First-principles data

CoNiCu4 (R-3m), neutral Ni-on-Co antisite, 24-atom cell, from the pure elements by PBEsol -> ΔEf -0.75 eV